DFT results

With HSE06 hybrid DFT, we obtain for a regular Si atom (as a self-trapping site) near the interface of HfO2/SiO2 on Si(001) (model 2) (1.6 Å into the amorphous SiO2 from interface 3, the second interface of SiO2 with HfO2, at a site bonded to 4 O, Fermi level at the VBM of Si) (remark: one site in one model; not checked against measurements) a formation energy from the neutral site as built (charge 0) of 0.00 eV.